Crystal  Space group  System  Functional  Remark  Result
PdRh2  #164  neutral vacancy on the Pd sublattice, 27 atoms per supercell  hybrid DFT (HSE06)  -  density of states within about 0.4 eV of the Fermi level 1.059 states/eV per atom
AlCuPdPt  #69  -  optB88-vdW  -  density of states within about 0.4 eV of the Fermi level 0.269 states/eV per atom
Sc3YZn8  #156  -  BEEF-vdW  -  density of states within about 0.4 eV of the Fermi level 0.855 states/eV per atom
AlCaZn3  #107  -  DFT-PBEsol  -  density of states within about 0.4 eV of the Fermi level 0.417 states/eV per atom
ZrTi2N3  P-3m1  -  hybrid DFT (HSE06)  -  density of states within about 0.4 eV of the Fermi level 0.311 states/eV per atom
Co4CuNb  #216  Zn at the Co position, 1 out of 16  DFT (r2SCAN)  -  density of states within about 0.4 eV of the Fermi level 0.869 states/eV per atom; spin polarisation near the Fermi level -41.60 %; largest spin moment on one atom 1.727 μB
ordered VTa0.5Nb0.5O4  #71  neutral vacancy on the vanadium sublattice, 36 atoms per supercell  DFT (r2SCAN)  -  density of states within about 0.4 eV of the Fermi level 0.215 states/eV per atom; spin polarisation near the Fermi level 98.99 %; net spin moment of the cell 7 μB; largest spin moment on one atom 1.457 μB
BaAgIn6  P4/mmm  neutral Ba-on-In antisite (next to 2 Ag and 3 In), 32-atom cell  r2SCAN+SOC  -  density of states within about 0.4 eV of the Fermi level 0.332 states/eV per atom
AgGaO4Zn2  #42  -  DFT-PBEsol  doubtful: it relaxed to a cell whose proportions differ from the given one's by over 8%  density of states within about 0.4 eV of the Fermi level 0.303 states/eV per atom
Co7Ge6Zr4  #229  Al at the Co position (6-fold site), 1 out of 14  HISS  -  density of states within about 0.4 eV of the Fermi level 0.499 states/eV per atom
Ge14Sb2Se19  #1  close dopant pair  HISS  -  density of states within about 0.4 eV of the Fermi level 0.253 states/eV per atom
Pd6S5Te  #155  -  DFT (LDA)  -  density of states within about 0.4 eV of the Fermi level 0.583 states/eV per atom
güggenite (Cu2MgO3)  -  C at the O position (5-fold site), C doping level: 16.7%  WC  -  density of states within about 0.4 eV of the Fermi level 0.349 states/eV per atom
Ga4IrRu2Sr  #166  -  DFT (r2SCAN)  -  density of states within about 0.4 eV of the Fermi level 0.477 states/eV per atom
ordered Ta0.25Nb0.75W0.75Mo0.25  #160  Hf at the Ta position, 1 out of 4  MGGAC  -  density of states within about 0.4 eV of the Fermi level 0.773 states/eV per atom
AsGe2La6Te3  #2  neutral native Ge interstitial, 36 atoms per supercell  hybrid DFT (HSE06)  -  density of states within about 0.4 eV of the Fermi level 0.244 states/eV per atom